Computed values

With r2SCAN + transition-state theory with a kT/h prefactor, we obtain for oxygen vacancy (V_O) close to the interface between amorphous La2O3 and amorphous SiO2 (1.2 Å into the amorphous SiO2 from interface 1, total charge 0, reaction: Si-Si + HF → Si-F + H-Si) (remark: one path at one site in one model; may include a change elsewhere in the stack; not checked against measurements) a log10 of the forward rate constant (s⁻¹) from the ZPE-corrected barrier at 125 °C of -4.5 and a log10 of the forward rate constant (s⁻¹) from the ZPE-corrected barrier at 400 °C of 2.8. Calculations on a substitutional Ge at the Ga dangling-bond site (three N neighbours) near the interface between Si3N4 and the polar faces of GaN (interface 1 (Si3N4 on Ga-polar GaN(0001)), 0.6 Å into the GaN) with DFT (r2SCAN) (remark: one site in one model; the same calculation in HSE06 missed its lab check) yield a thermodynamic charge transition level ε(+2/+1) referenced to the GaN valence band maximum of 0.45 eV and a thermodynamic charge transition level ε(+1/0) referenced to the GaN valence band maximum of 0.93 eV. Calculations on polar Pca2₁ Hf0.5Zr0.5O2 with cation-site fractions of 6.25% La and 6.25% Ta (coherently strained (001) film, +2% biaxial, disorder represented by one Hf14Zr14La2Ta2O64 quasirandom cell, single ferroelectric domain, 1-axis long, 3-axis parallel to the fluorite-referenced polarization) with r2SCAN+rVV10 (remark: not checked against measurements) yield a piezoelectric coefficient e33 of -2.50 C m⁻², a piezoelectric coefficient e31 of -3.89 C m⁻², a piezoelectric coefficient e32 of -2.31 C m⁻², a piezoelectric coefficient e15 of -0.67 C m⁻² and a piezoelectric coefficient e24 of 0.38 C m⁻². Calculations on adsorbed CH2OH on Ru(10-15) bearing 1.2 preadsorbed 2,4-dimethylpentadienyl (dmpd) groups per nm² (1.69 nm² cell, dmpd: 2,4-dimethylpentadienyl) with r2SCAN+rVV10//rev-vdW-DF2 (remark: the same calculation in rev-vdW-DF2 missed its lab check on clean surfaces) yield an E_form (ref. CH4(g), H2O(g), H2(g)) of 0.56 eV. Calculations on the formation of [AsO2(C3H2O4)(OH)]²⁻ from [As(C3H2O4)(OH)4]⁻ in water with release of H2O and H⁺ (ligand, in any protonation state: malonate) with PBE0-D3(BJ)/SMD//B3LYP-D4 with 12 explicit outer waters (remark: the same calculation in ωB97M-V/SMD missed its lab check; the method's mean absolute error on like measurements is 2.2 log units) yield a pK_a at 25 °C of 5.3. With rev-vdW-DF2, we obtain for the reaction Al(iPr-amd)Cl* → Al(iPr-amd)* + Cl* on Al-terminated NiAl(100) (iPr-amd: N,N'-diisopropylacetamidinate) (remark: this method puts whole depositions too far uphill) a reaction energy with each species adsorbed separately of 0.05 eV. Calculations on an O atom (bonded to C, and to Hf of the surface) of intact adsorbed Mo(CO)6 on bare monoclinic-phase HfO2 (001) substrate (coverage = 0.95/nm2) with r2SCAN ΔSCF on r2SCAN+rVV10 geometries (remark: not checked against measurements; the surface is metastable, as it has a lower form; a bond of the surface opens) yield a shift in O 1s binding energy from O bonded to C in gaseous hexacarbonylmolybdenum of -1.25 eV, an initial-state part of the O 1s shift (relative to O bonded to C in gaseous hexacarbonylmolybdenum) of -0.01 eV and a final-state (screening) part of the O 1s shift (relative to O bonded to C in gaseous hexacarbonylmolybdenum) of -1.24 eV. With HSE06 ΔSCF on r2SCAN+rVV10 geometries, we obtain for a C atom (bonded to 3 H and N; one of 8 alike) of intact adsorbed Hf(NMe2)4 on NH2/NH-terminated β-Si3N4(10-10) with 4.5 NH2 nm⁻² and 4.5 NH nm⁻² (coverage = 0.76/nm2) (remark: its lab check passed, but had no case like this) an EB(C 1s) (adsorbate-free surface E_vac = 0, calibrated to one experimental line) of 288.98 eV. Calculations on Mo((CH3)3CN)2Cl2 adsorbed on Mo(110) precovered with 14.3 Zn per nm² (1.75 nm² cell) with rev-vdW-DF2 (remark: this method missed its lab check on clean surfaces; an adsorbed state may be short-lived; it may split as it lands; the clean surface was searched harder than the layer) yield a change in E_ads with respect to the pristine surface (positive = less strongly bound) of 4.15 eV. Calculations on polar Pca2₁ ZrO2 with cation-site fractions of 6.25% Ca and 6.25% W (fully relaxed, one Zr28Ca2W2O64 SQS, uniform switching through the tetragonal P4_2/nmc structure) with r2SCAN+rVV10 (remark: this method missed its lab check; real films switch at far lower fields) yield a theoretical intrinsic coercivity from the steepest slope of the polarization-reversal path, forward of 6.3 MV/cm and a backward-switching intrinsic Ec, from the steepest gradient of the energy–polarization path of 7.3 MV/cm. With r2SCAN+rVV10, we obtain for a shorted MIM capacitor with a wurtzite AlN(0001) dielectric and Pt(111) electrodes (8 cation planes thick, fcc Pt strained to fit the film, abrupt single-domain model, with 1 N added for each outermost cation at its top interface, polarized away from the top interface) (remark: not checked against measurements; an electrode reconstructed) a through-thickness electric field in the film (positive along P, negative against it) of -2.9 MV/cm. With DFT (r2SCAN), we obtain for the fluorine-vacancy pair (F_{O}–V_{O}) in alpha-Al2O3 (net magnetization 0 μB (q = -1), 1 μB (q = -2)) (remark: a lower electronic state was found; the same atoms are lower as another defect; from an extrapolated curve; such values missed their lab check) a relaxation energy in charge state -2, from the equilibrium geometry of charge state -1 of 1.33 eV and a Huang–Rhys factor for lattice relaxation after the charge-state change -1 → -2, evaluated in charge state -2 of 22. With hybrid DFT (HSE06), we obtain for a silver substitutional on silicon (Ag_{Si}) in 3C-SiC (3C polytype, charge 0, spin 3/2, about Td symmetry, nucleus: Si with 4 C at 1.85 to 1.89 Å, 3.12 Å from the atom with the most spin, mean of 12 alike) an integrated spin magnetization in the atom's Voronoi volume of 0.012 electrons, an atomic s spin population ρs (PAW sphere) of -0.002 electrons, a local p-channel spin population (PAW-sphere projection) of -0.005 electrons and a d contribution to the site's PAW-sphere spin magnetisation of 0.010 electrons. With PBEsol on r2SCAN geometries, we obtain for zirconium diffusing by the vacancy mechanism in WC (P-6m2, #187) (replacing tungsten, with a tungsten-site vacancy as its partner) (remark: not checked against measurements; may not be converged with the cell's size) a solute–vacancy binding enthalpy at 0 K (positive when the pair is bound) of 0.64 eV. Calculations on the reaction MoI4* + Si* → MoI3* + SiI* on Si-terminated Mo3Si(110) precovered with 8.9 Si per nm² (A = 1.35 nm²) with optB88-vdW//rev-vdW-DF2 (remark: the same calculation in rev-vdW-DF2 missed its lab check on clean surfaces' barriers; the clean surface's value is doubtful) yield a transition-state energy relative to that on the clean surface, both referenced to the gas phase of 1.59 eV. With rev-vdW-DF2, we obtain for the reaction CH3CH2CHC* → CH3CHCHC* + H* on Rh(100) (remark: not checked against measurements) a reaction energy with each species adsorbed separately of -0.16 eV. With r2SCAN on r2SCAN+rVV10 geometries, we obtain for a W atom (in a molecule with no bond to the surface; bonded to 4 N) of intact adsorbed W(NtBu)2(NMe2)2 on SiO2(101) (α-cristobalite, OSiMe3: 2.4 nm⁻², OH: 2.4 nm⁻²) (coverage = 0.61/nm2) (remark: one of several forms of this termination) a ground-state partial charge on W from Bader analysis of 2.41 e, a Bader charge on core-ionised W, counting the hole's positive charge of 2.14 e and a core-hole-induced increase in the adsorbate's Bader electron count (overestimates CT) of 0.05. With CCSD(T)//ωB97X-D3(BJ), we obtain for the gas-phase dissociative ionization e⁻ + Ti(NMe2)(OH)3 → Ti(OH)3 + NMe2⁺ (rearranged) + 2 e⁻ (remark: not checked against measurements) a thermodynamic threshold energy at 0 K of 8.95 eV. With r2SCAN with semicore states, we obtain for an O atom (bonded to 2 In and 2 Ga at 1.94 to 2.21 Å) (the lower in coupling of 2 such) in amorphous In-Ga oxide (In:Ga = 1:1) (defect-free, quenched sample 8) (remark: such values missed their lab check; a learned potential made the glass) a C_Q(¹⁷O) of 2.62 MHz. With DFT-PBEsol, we obtain for GaN in the flat-layer P6_3/mmc-type hexagonal structure (planarity imposed), 33.3% of cation sites occupied by Gd (lattice-matched in plane to wurtzite (0001), biaxially strained by -2%, one SQS supercell (Ga32Gd16N48)) (remark: not checked against measurements) an energy difference from the wurtzite film, E − E_film(wurtzite) of 384.8 meV per formula unit. Calculations on a single Rh adatom at an A step (with a square microfacet) of Hf(0001) with DFT-PBEsol yield a first-neighbor distance to Hf at the foot of the step of 2.56 angstrom and an absolute Hirshfeld spin moment at the foot of the step of 0.00 Bohr magnetons. Calculations on an O atom (neighbours Ga at 1.95 Å (which has 5 O), Zn at 2.11 Å (3 O), In at 2.34 Å (5 O), In at 2.36 Å (6 O), In at 2.46 Å (5 O); 2.1 Å from the defect) at an O vacancy (charge 0; the missing O was bonded to 2 In and 1 Zn; nearest metals Zn at 1.3 Å, In at 2.1 Å, In at 2.2 Å, Ga at 2.9 Å and Ga at 3.0 Å) in amorphous oxide with a metal composition of In:Ga:Zn = 2:1:3 with r2SCAN with half a core hole (remark: such values missed their lab check; a learned potential made the glass) yield a change in oxygen K-edge X-ray absorption onset energy from that of the same atom without the defect of -0.43 eV and a ΔE_centroid (O K-edge XAS, relative to the same atom without the defect) of -0.53 eV. With optB88-vdW//rev-vdW-DF2, we obtain for the reaction NiCp(NO)* → Ni(cyclo[CCHCHCHCH])(NO)* + H* on Ni-terminated δ-Ni2Si(100) (axes b < a < c) precovered with 15.3 Si per nm² (A = 1.05 nm²) (remark: the same calculation in rev-vdW-DF2 missed its lab check on clean surfaces' barriers; the surface itself rearranges; an adsorbed state may be short-lived; a lower path, on which other bonds change too, may exist) an Ea,rev (from separately adsorbed products) of 2.82 eV. Calculations on a C atom (bonded to 3 H and N; one of 4 alike) of intact adsorbed Hf(NEtMe)4 on clean (100) surface of MgO (coverage = 0.71/nm2) with PBEsol ΔSCF on r2SCAN+rVV10 geometries (remark: its lab check passed, but had no case like this) yield an EB(C 1s) (adsorbate-free surface E_vac = 0, calibrated to one experimental line) of 289.87 eV. With r2SCAN-D4//ωB97X-D3(BJ), we obtain for the reactant complex (RC) for the ligand-exchange reaction WHBr4 + AlH3 → WH2Br3 + AlH2Br in the gas phase (multiplicity: doublet) (remark: not checked against measurements; strong spin-orbit coupling is left out) a H − H(separated reactants) at 298 K of -116.2 kJ/mol. Calculations on the band of the umbrella of CH3 bonded to Si (3 modes per cell) at the reacting site before the step SiMe3* → SiMe2* + Me* (earlier: SiMe3(NMe2) dissociates at its bond to NMe2) on bare (111)-oriented Ir (simulation cell of 1.0 nm²) with rev-vdW-DF2 (remark: such values missed their lab check in r2SCAN+rVV10) yield an intensity-weighted centroid of the harmonic frequencies of 1218 cm^-1. With HSE06 ΔSCF, we obtain for a Zn atom (bonded to 4 O at 1.92 to 2.19 Å; 3.3 Å from the defect's centre; 6.2 Å into the amorphous InGaZnO4 from the interface) at an O vacancy with added 2 H (charge +4; 6.0 Å into the amorphous InGaZnO4 from the interface) in a stack of amorphous SiO2 on an amorphous InGaZnO4 substrate (remark: atoms' shifts narrowly missed their lab check; one small model of the interface; includes a wider rearrangement of the stack; an unsure alignment; the passivant doesn't stay bonded at the defect) a Zn 2p core-level shift with respect to the mean binding energy in the interior of a-InGaZnO4 without the defect of 0.67 eV. With r2SCAN with semicore states, we obtain for an O atom (bonded to 3 In and 1 Ga at 1.90 to 2.26 Å) in amorphous oxide of In and Ga in the atomic ratio 3:1 (quenched sample no. 8, free of defects) (remark: such values missed their lab check; a learned potential made the glass) a C_Q(¹⁷O) of 2.93 MHz. Calculations on Sn on Al's site at the threading mixed (a+c) dislocation in AlN (P63mc) (Burgers vector 1/3⟨11-23⟩, line along [0001], glide plane (1-100), lowest core structure found, one defect per 10.0 Å of line) with DFT (r2SCAN) (remark: this method missed its lab check in Si; may not be converged with the cell's size) yield a defect–dislocation binding energy at midgap EF, q = -1 at the core and q = +1 in the bulk, positive for attraction of 1.73 eV, a defect–dislocation binding energy for q = +1, positive for attraction of 1.09 eV, a defect–dislocation binding energy for q = 0, positive for attraction of 3.08 eV and a defect–dislocation binding energy for q = -1, positive for attraction of 4.66 eV. With r2SCAN+rVV10, we obtain for the H2 adsorption complex on clean Pd(111) (non-dissociative adsorption, θ = 0.95 nm⁻²) (remark: at best metastable, as a reacted form is lower in r2SCAN+rVV10) an adsorbate net charge from Bader analysis of 0.04 e and a change in work function on adsorption (ΔΦ) of -0.20 eV. Calculations on the silicon-hydrogen pair (Si_{In}–H_{i}) in zinc-blende InP (charge +1, spin 1/2, about C3v symmetry, nucleus: Si with 1 H at 1.75 Å and 3 P at 2.27 Å, part of the defect, 3.33 Å from the atom with the most spin) with DD-PBE0 on HSE06 geometries (remark: this charge is never the stable one) yield an integrated spin magnetization in the atom's Voronoi volume of 0.236 electrons. Calculations on two C-for-Se substitutions on adjacent sites of one Se plane in free-standing 2H-phase monolayer WSe2 with rev-vdW-DF2 (remark: not checked against measurements) yield a complex binding energy (energy released on pairing) for neutral pair from neutral constituents of 0.03 eV.